Mg14MnVO16 (Pmmm) was studied in r²SCAN+U, where its mean Bader basin volume (Mg) equals 4.5 Å³, its mean Bader basin volume (Mn) equals 8.9 Å³, its mean Bader basin volume (V) equals 9.3 Å³ and its mean Bader basin volume (O) equals 13.9 Å³.
Within r2SCAN, intermetallic HfAu2Zn (No. 225) is found to have a unscreened plasma energy of free electrons of 6.15 eV, a lowest plasmon of 12.53 eV, a plasmonic quality −ε1/ε2 at 633 nm of 0.15, a sunlight absorbed by an opaque piece of 39 %, a daylight through a 10 nm film of 32 % and a mean interband ε2 from 800 to 2500 nm of 27.
Within r2SCAN, intermetallic LiAcPt2In (No. 119) is found to have a highest NQR line (In) of 10.8 MHz.
the aluminum vanadium oxide AlVO4 (No. 13) was studied in r2SCAN, where its electrons per atom (filled shells, Al 3p) equals 0.6, its band centre from the valence band top (filled shells, Al 3p) equals -4.50 eV, its electrons per atom (filled shells, V 3d) equals 2.8, its band centre from the valence band top (filled shells, V 3d) equals -3.92 eV, its electrons per atom (filled shells, O 2p) equals 4.9 and its band centre from the valence band top (filled shells, O 2p) equals -3.01 eV.
Within r²SCAN + SOC, Ruddlesden–Popper Cs2I4Sn is found to have a valence spin splitting of 0.00 meV, a valence spin splitting coefficient α of 0.00 eV Å, a conduction spin splitting of 0.00 meV and a conduction spin splitting coefficient α of 0.00 eV Å.
Within r²SCAN+rVV10, Rb4Fe2S5 (P-1) is found to have an elastic constant (C11) of 22.9 GPa, an elastic constant (C12) of 19.7 GPa, an elastic constant (C13) of 12.7 GPa, an elastic constant (C22) of 41.0 GPa, an elastic constant (C23) of 20.4 GPa and an elastic constant (C33) of 37.1 GPa.
intermetallic Ni2CuGa (No. 59) was studied in r2SCAN, where its states at the Fermi level equals 0.42 per eV per atom.
Within r²SCAN+U+rVV10, CsCd2MnBr8 (P-1) is found to have an electrons per atom (filled shells, Cs 5p) of 6.0, a band centre from the valence band top (filled shells, Cs 5p) of -6.74 eV, an electrons per atom (filled shells, Cd 4d) of 10, a band centre from the valence band top (filled shells, Cd 4d) of -7.46 eV, an electrons per atom (filled shells, Mn 3d) of 5.2 and a band centre from the valence band top (filled shells, Mn 3d) of -3.94 eV.